* amorphous GaF3, ligand transfer F* + SiCl2(CH3)2 → Cl* + SiFCl(CH3)2, which hands Cl to a top Ga atom (originally bonded to 5 F), 1.39 nm² cell: r2SCAN+rVV10 (remark: one site of one small amorphous model) zero-point correction to the activation barrier (from the adsorbed state) 0.00 eV, zero-point correction to the transition-state energy (relative to the separated reactants) 0.02 eV, zero-point correction to the adsorption energy before reaction 0.02 eV, zero-point correction to the reaction energy (from the separated reactants to the separated products) 0.00 eV
* aqueous-phase Si–Cl cleavage through HF attack on a Si(SiH3)3–Cl cluster representing silicon after halogen etching, 4 further explicit waters, etchant at 1 mol/L, associative path: ωB97M-V/SMD//B3LYP-D4 (remark: this method missed its lab check) Gibbs energy of the reactant complex relative to the separated reactants (25 °C) 25.7 kJ/mol, Gibbs energy of the first transition state relative to the separated reactants (Si-F forms and H transfer, 25 °C) 30.4 kJ/mol, Gibbs energy of the intermediate relative to the separated reactants (adduct, 25 °C) 6.8 kJ/mol, Gibbs energy of the second transition state relative to the separated reactants (Si-Cl breaks, 25 °C) 34.2 kJ/mol, Gibbs energy of the product complex relative to the separated reactants (25 °C) -11.9 kJ/mol
* fluorinated monoclinic HfO2(001), with 7.6 bridging F per nm², then modified (O replaced by 2 F: 0.9 per nm²), recoil ejection of HfF from the surface, kick along the outward normal to the group HfF as a whole, which has 3 Hf-O and 3 Hf-F bonds to the surface and whose Hf lies 1.70 Å below the highest atom, 1.06 nm² cell at 0 K, one trajectory after a recoil of 16.03 eV, the departing fragment being the kicked atoms with any ligands that hung on them, less any that have broken away: r2SCAN molecular dynamics (remark: may be off, as the trajectory didn't conserve energy well) magnetic moment within the departing fragment's atomic spheres (at 14.47 fs) 0.00 μB, magnetic moment within the departing fragment's atomic spheres (at 26.7 fs) 0.00 μB, magnetic moment within the departing fragment's atomic spheres (at 41.57 fs) 0.00 μB, magnetic moment within the departing fragment's atomic spheres (at 59 fs) 0.00 μB, magnetic moment within the departing fragment's atomic spheres (at 82.78 fs) 0.00 μB, magnetic moment within the departing fragment's atomic spheres (at 107.59 fs) 0.00 μB
* (101)-oriented alpha-cristobalite SiO2 with 4.9 surface NH2 sites per nm², band of the Si-N stretch of NH2 bonded to Hf and Si (2 modes per cell) at the reacting site after the step N-H* + HfCl4 → N-HfCl3* + HCl, 1.6 nm² cell: DFT-PBEsol (remark: not checked against measurements; one of several forms of this termination; the product may have lower forms) infrared intensity (per cell, field normal to the surface) 39 km/mol
* Ti2CN (space group #141), Ga interstitial (Ga_i), an ordered alloy: optB86b-vdW on r2SCAN geometries (remark: not checked against measurements; it pushes an atom of N off its site) solution energy (against bulk Ga) 8.57 eV
* AlCl* → Al* + Cl* on Al-terminated Ni2Al3(10-11): r2SCAN+rVV10//rev-vdW-DF2 (remark: this method puts whole depositions too far uphill) reaction energy (each species adsorbed separately) -0.34 eV
* Si-C bond rupture in the SiF3-C2H5 model cluster by OH⁻(aq), representing a pristine or plasma-processed low-k film, 3 further explicit waters, etchant at 1 mol/L, associative path: ωB97M-V/SMD//B3LYP-D4 (remark: this method missed its lab check) Gibbs energy barrier at 25 °C (largest rise from the reactants or any minimum reached first) 141.2 kJ/mol, log10 of the Eyring rate per bond in s⁻¹ (25 °C, 1 mol/L of etchant) -11.9, log10 of the second-order Eyring rate constant per bond in L mol⁻¹ s⁻¹ (25 °C, dilute limit) -3.9
* Si(100)-(2×1), with one I on each dimer atom, etch step F2(g) → F (on a further I) + F (on a further I), with none of the surface's bonds parted, and I-I formed (the first reaction of F2 near the Si-Si dimer bond of (*Si)2(*SiI)SiI), 1.18 nm² cell: r2SCAN+rVV10 (remark: this method missed its lab check on barriers; another bond may react more easily; includes the strain of a crowded layer; no saddle was found) activation barrier (from the start of the path) 0.00 eV
* amorphous In-Ga-Zn oxide (In:Ga:Zn = 1:1:2), O atom (bonded to 2 Ga and 1 Zn; to 2 Ga without the defect; 3.68 Å from the defect) at interstitial H (charge +1; as a hydroxyl; nearest metals Ga at 2.5 Å, In at 2.7 Å, Zn at 2.7 Å, Zn at 2.7 Å and Zn at 2.9 Å): DFT-r2SCAN (remark: not checked against measurements; a learned potential made the glass; without the cell's charged background, about 0.2 eV higher per unit of positive charge; with the core hole its sign may differ) initial-state O 1s binding-energy shift (relative to its element's mean in the defect-free film) -0.29 eV, initial-state O 1s binding-energy shift (relative to the same atom without the defect) 0.15 eV
* H interstitial near the amorphous Y2O3/amorphous SiO2 interface, 5.6 Å into the amorphous Y2O3 from interface 2, bonded to 1 O + 1 Y at charge +1, bonded to 4 Y at charge -2: DFT-r2SCAN (remark: one site in one model; one charge is only metastable; the glass itself may hold the carrier; its depth differs with its charge; the same calculation in HSE06 missed its lab check) transition level above valence band of amorphous Y2O3 (-1/-2) 4.63 eV
* a-Na2Si2O5, one H2 molecule, at one cell's bottleneck, in a ring of 2 Na, 4 Si and 6 O atoms, centred 2.25 Å from the nearest atom of the undisturbed glass, closest contact H to O 2.10 Å, at the transition state: r2SCAN+rVV10 (remark: a learned potential made the glass; one of the path's saddles is unconfirmed, so the barrier may be too low) Bader charge of the molecule -0.02 e, bond length in the molecule 0.744 Å, largest displacement of an atom of the glass 0.30 Å, strain energy of the glass 0.11 eV
* ZB gallium arsenide, As vacancy neighboring Ga-site B (V_As–B_Ga), charge 0, spin 1/2, about Cs symmetry, nucleus: As with 4 Ga at 2.45 to 2.46 Å, 5.87 Å from the atom with the most spin, mean of 2 alike: DFT-HSE06 (remark: this charge is never the stable one) quadrupole coupling eQVzz/h of ⁷⁵As 9.47 MHz, field-gradient asymmetry η 0.15, net spin on the atom (in its Voronoi cell) 0.020 electrons, net s spin on the atom (in its PAW sphere) 0.004 electrons, net p spin on the atom (in its PAW sphere) 0.008 electrons